Relaxed structures from a DFT study of the ligand transfer F* + SiCl4 → Cl* + SiFCl3, which hands Cl to a top Al atom (originally bonded to 6 F; already with 1 Cl in place of as many F) on α-AlF3(01-12) at its sixfold site

They can include metastable forms and reference structures, such as a clean host or a free molecule. Learned potentials proposed many of the starting structures, and made any amorphous part.

A slab (Al48Cl5F143Si), relaxed in r2SCAN+rVV10 with the first 56 atoms held:
197
Lattice="13.872 0 0 0.5614 13.8607 0 0 0 27.5" pbc="T T F"
F 6.68 0.451 6
F 13.616 0.451 6.001
F 3.353 3.916 6
F 10.285 3.914 6.001
F 6.958 7.379 6.001
F 13.898 7.383 6
F 3.633 10.847 6
F 10.57 10.849 6
F 1.965 0.369 7.363
F 8.901 0.369 7.363
F 3.991 1.794 7.396
F 10.927 1.794 7.397
F 5.574 3.834 7.363
F 12.509 3.834 7.362
F 0.663 5.26 7.395
F 7.6 5.259 7.396
F 2.246 7.3 7.363
F 9.181 7.299 7.362
F 4.272 8.725 7.396
F 11.207 8.725 7.395
F 5.854 10.765 7.363
F 12.791 10.765 7.363
F 0.944 12.19 7.396
F 7.88 12.19 7.396
Al 0.153 0.141 7.579
Al 7.089 0.141 7.579
Al 3.762 3.606 7.579
Al 10.697 3.606 7.58
Al 0.434 7.072 7.579
Al 7.37 7.071 7.579
Al 4.042 10.536 7.579
Al 10.978 10.537 7.579
Al 3.605 0.18 7.966
Al 10.541 0.18 7.967
Al 0.277 3.646 7.966
Al 7.214 3.645 7.967
Al 3.886 7.111 7.966
Al 10.822 7.111 7.965
Al 0.559 10.576 7.966
Al 7.494 10.576 7.966
F 6.93 1.913 8.076
F 13.866 1.913 8.076
F 2.002 3.298 8.083
F 8.938 3.297 8.086
F 3.603 5.378 8.076
F 10.539 5.378 8.075
F 5.611 6.763 8.085
F 12.546 6.763 8.082
F 7.211 8.843 8.075
F 14.147 8.843 8.077
F 2.283 10.227 8.084
F 9.219 10.228 8.083
F 3.883 12.308 8.076
F 10.819 12.308 8.077
F 5.891 13.693 8.084
F 12.827 13.693 8.084
F 4.136 3.341 9.425
F 11.077 3.339 9.417
F 0.814 6.793 9.42
F 7.743 6.806 9.423
F 4.431 10.265 9.412
F 1.094 13.736 9.433
F 8.025 13.739 9.423
F 11.335 10.297 9.478
F 3.289 0.609 9.614
F 10.236 0.584 9.618
F 6.893 4.069 9.614
F 13.839 4.064 9.618
F 3.567 7.536 9.615
F 10.512 7.526 9.616
F 7.207 11.002 9.62
F 14.104 11.023 9.598
F 0.966 8.938 10.84
F 2.418 10.995 10.829
F 5.452 0.606 10.872
F 12.404 0.591 10.889
F 0.666 2.01 10.91
F 7.596 2.021 10.884
F 2.125 4.061 10.881
F 9.058 4.069 10.872
F 4.267 5.485 10.888
F 11.213 5.475 10.871
F 5.73 7.531 10.878
F 12.679 7.52 10.877
F 7.882 8.948 10.884
F 4.561 12.416 10.876
F 9.36 11.002 10.974
F 11.5 12.402 10.961
Al 7.206 0.279 11.141
Al 3.877 3.744 11.14
Al 10.811 3.742 11.132
Al 0.551 7.206 11.132
Al 7.489 7.21 11.141
Al 4.167 10.675 11.119
Al 0.276 0.268 11.157
Al 3.746 0.285 11.346
Al 4.02 7.215 11.349
Al 0.704 10.667 11.289
Al 11.111 10.662 11.266
Al 10.678 0.277 11.353
Al 0.41 3.744 11.353
Al 7.347 3.75 11.351
Al 10.959 7.201 11.357
Al 7.639 10.68 11.361
F 3.49 2.045 11.62
F 10.422 2.048 11.585
F 5.59 3.425 11.614
F 12.532 3.422 11.612
F 7.09 5.511 11.61
F 14.041 5.511 11.622
F 2.266 6.892 11.616
F 9.201 6.874 11.609
F 10.712 8.944 11.63
F 3.768 8.981 11.61
F 12.862 10.314 11.611
F 5.871 10.355 11.598
F 7.367 12.446 11.613
F 14.343 12.418 11.626
F 2.56 13.808 11.611
F 9.479 13.826 11.612
F 6.876 0.749 12.874
F 13.875 0.689 12.916
F 3.566 4.211 12.88
F 10.502 4.196 12.867
F 7.161 7.665 12.874
F 14.126 7.703 12.878
F 3.827 11.145 12.858
F 1.173 10.365 12.999
F 10.921 11.027 13.019
F 4.126 0.013 13.073
F 11.085 0.08 13.052
F 0.804 3.477 13.073
F 7.726 3.483 13.072
F 4.392 6.949 13.077
F 11.365 6.894 13.063
F 7.979 10.402 13.072
F 2.119 0.631 14.439
F 9.038 0.714 14.361
F 4.253 2.151 14.438
F 11.209 2.154 14.406
F 5.712 4.112 14.423
F 12.661 4.108 14.419
F 0.937 5.616 14.393
F 7.859 5.616 14.427
F 2.382 7.58 14.442
F 9.321 7.573 14.375
F 11.508 9.013 14.39
F 4.541 9.086 14.408
F 6.002 11.061 14.362
F 13.063 11.077 14.408
F 8.156 12.565 14.433
Al 7.309 0.431 14.52
Al 3.975 3.893 14.528
Al 10.91 3.884 14.518
Al 0.64 7.346 14.523
Al 7.588 7.357 14.524
Al 4.288 10.82 14.489
F 1.25 12.505 14.514
Al 0.376 0.419 14.593
Al 0.872 10.746 14.725
Al 3.89 0.402 14.909
Al 10.784 0.408 14.88
Al 0.545 3.879 14.901
Al 7.484 3.87 14.918
Al 4.162 7.334 14.915
Al 11.084 7.338 14.907
Al 7.772 10.8 14.908
Al 11.258 10.756 14.862
F 10.994 12.537 14.976
F 5.674 0.096 15.092
F 12.595 0.073 15.06
F 0.229 2.084 15.128
F 7.154 2.073 15.134
F 2.348 3.564 15.099
F 9.278 3.561 15.085
F 3.838 5.54 15.142
F 10.789 5.521 15.101
F 5.948 7.02 15.096
F 12.915 7.032 15.134
F 0.551 9.031 15.148
F 7.419 8.991 15.13
F 2.631 10.482 15.071
F 9.5 10.459 15.051
F 4.117 12.449 15.124
F 3.606 0.772 16.51
F 0.287 4.295 16.491
F 7.182 4.278 16.501
F 10.72 7.614 16.5
F 3.862 7.789 16.491
F 7.369 11.214 16.471
F 0.809 11.171 16.62
Cl 10.44 0.933 16.94
Cl 11.773 10.548 16.955
Cl 0.688 0.092 17.361
Si 1.37 12.004 17.92
Cl 3.259 11.417 18.161
Cl 14.077 11.608 19.464

A slab (Al48Cl5F143Si), relaxed in r2SCAN+rVV10 with the first 56 atoms held:
197
Lattice="13.872 0 0 0.5614 13.8607 0 0 0 27.5" pbc="T T F"
F 6.68 0.451 6
F 13.616 0.451 6.001
F 3.353 3.916 6
F 10.285 3.914 6.001
F 6.958 7.379 6.001
F 13.898 7.383 6
F 3.633 10.847 6
F 10.57 10.849 6
F 1.965 0.369 7.363
F 8.901 0.369 7.363
F 3.991 1.794 7.396
F 10.927 1.794 7.397
F 5.574 3.834 7.363
F 12.509 3.834 7.362
F 0.663 5.26 7.395
F 7.6 5.259 7.396
F 2.246 7.3 7.363
F 9.181 7.299 7.362
F 4.272 8.725 7.396
F 11.207 8.725 7.395
F 5.854 10.765 7.363
F 12.791 10.765 7.363
F 0.944 12.19 7.396
F 7.88 12.19 7.396
Al 0.153 0.141 7.579
Al 7.089 0.141 7.579
Al 3.762 3.606 7.579
Al 10.697 3.606 7.58
Al 0.434 7.072 7.579
Al 7.37 7.071 7.579
Al 4.042 10.536 7.579
Al 10.978 10.537 7.579
Al 3.605 0.18 7.966
Al 10.541 0.18 7.967
Al 0.277 3.646 7.966
Al 7.214 3.645 7.967
Al 3.886 7.111 7.966
Al 10.822 7.111 7.965
Al 0.559 10.576 7.966
Al 7.494 10.576 7.966
F 6.93 1.913 8.076
F 13.866 1.913 8.076
F 2.002 3.298 8.083
F 8.938 3.297 8.086
F 3.603 5.378 8.076
F 10.539 5.378 8.075
F 5.611 6.763 8.085
F 12.546 6.763 8.082
F 7.211 8.843 8.075
F 14.147 8.843 8.077
F 2.283 10.227 8.084
F 9.219 10.228 8.083
F 3.883 12.308 8.076
F 10.819 12.308 8.077
F 5.891 13.693 8.084
F 12.827 13.693 8.084
F 4.135 3.341 9.426
F 11.078 3.338 9.417
F 0.816 6.795 9.42
F 7.743 6.807 9.424
F 4.43 10.266 9.413
F 1.1 13.731 9.421
F 8.025 13.74 9.426
F 11.334 10.298 9.479
F 3.287 0.609 9.614
F 10.23 0.579 9.619
F 6.894 4.067 9.615
F 13.84 4.068 9.617
F 3.568 7.535 9.615
F 10.511 7.525 9.616
F 7.208 11.002 9.62
F 14.105 11.023 9.599
F 0.968 8.941 10.848
F 2.417 10.998 10.832
F 5.451 0.606 10.874
F 12.399 0.59 10.865
F 0.667 2.012 10.891
F 7.596 2.02 10.887
F 2.126 4.062 10.884
F 9.059 4.067 10.874
F 4.268 5.485 10.889
F 11.213 5.473 10.87
F 5.731 7.53 10.879
F 12.679 7.519 10.873
F 7.882 8.947 10.886
F 4.555 12.417 10.877
F 9.361 11.002 10.977
F 11.499 12.402 10.966
Al 0.271 0.272 11.132
Al 7.206 0.279 11.145
Al 3.879 3.744 11.142
Al 10.813 3.74 11.132
Al 0.551 7.206 11.132
Al 7.49 7.21 11.142
Al 4.166 10.675 11.122
Al 3.743 0.285 11.347
Al 0.703 10.672 11.293
Al 11.111 10.661 11.268
Al 10.678 0.276 11.357
Al 0.412 3.744 11.352
Al 7.348 3.749 11.352
Al 4.021 7.215 11.35
Al 10.96 7.199 11.356
Al 7.639 10.68 11.363
F 3.489 2.046 11.62
F 10.425 2.046 11.587
F 5.591 3.424 11.614
F 12.534 3.419 11.609
F 7.092 5.51 11.61
F 14.042 5.509 11.622
F 2.266 6.891 11.615
F 9.202 6.873 11.609
F 10.714 8.943 11.631
F 3.767 8.981 11.61
F 12.862 10.317 11.613
F 5.871 10.355 11.597
F 7.367 12.446 11.613
F 14.339 12.428 11.618
F 2.551 13.817 11.611
F 9.48 13.826 11.619
F 6.872 0.748 12.879
F 13.835 0.712 12.881
F 3.57 4.21 12.883
F 10.509 4.191 12.866
F 7.161 7.665 12.876
F 14.122 7.701 12.873
F 3.831 11.142 12.86
F 1.168 10.399 13.007
F 10.923 11.026 13.021
F 4.125 0.012 13.072
F 11.102 0.08 13.059
F 0.803 3.46 13.072
F 7.725 3.481 13.073
F 4.393 6.949 13.078
F 11.367 6.892 13.062
F 7.975 10.403 13.073
F 2.103 0.631 14.396
F 9.038 0.703 14.357
F 4.248 2.149 14.441
F 11.212 2.148 14.412
F 5.715 4.107 14.434
F 12.667 4.091 14.423
F 0.934 5.61 14.37
F 7.857 5.615 14.42
F 2.38 7.573 14.44
F 9.321 7.569 14.376
F 11.508 9.009 14.393
F 4.539 9.083 14.412
F 6.001 11.055 14.372
F 13.058 11.083 14.416
F 8.144 12.566 14.436
Al 0.362 0.442 14.532
Al 7.303 0.432 14.527
Al 3.978 3.892 14.531
Al 10.915 3.879 14.518
Al 0.638 7.339 14.516
Al 7.587 7.356 14.526
Al 4.286 10.818 14.495
F 1.236 12.534 14.565
Al 0.868 10.759 14.744
Al 3.874 0.399 14.908
Al 10.784 0.408 14.894
Al 0.551 3.879 14.906
Al 7.489 3.871 14.92
Al 4.16 7.333 14.919
Al 11.084 7.332 14.908
Al 7.77 10.799 14.912
Al 11.259 10.752 14.864
F 9.501 10.464 15.046
F 11.013 12.536 14.985
F 5.663 0.108 15.106
F 12.619 0.1 15.11
F 7.16 2.074 15.14
F 2.35 3.569 15.099
F 9.282 3.558 15.079
F 3.843 5.539 15.145
F 10.796 5.514 15.096
F 5.947 7.022 15.102
F 12.917 7.026 15.138
F 0.544 9.028 15.12
F 7.422 8.99 15.132
F 2.627 10.481 15.065
F 4.114 12.448 15.121
F 0.253 2.075 15.152
F 3.527 0.769 16.494
F 0.294 4.328 16.486
F 7.205 4.288 16.503
F 10.715 7.595 16.503
F 3.842 7.788 16.493
F 7.38 11.212 16.478
F 0.794 11.134 16.605
Cl 10.409 0.935 16.944
Cl 11.75 10.522 16.963
Si 1.208 10.751 18.171
Cl 3.174 11.149 18.224
Cl 0.815 8.816 18.413
Cl 14.035 11.99 19.315
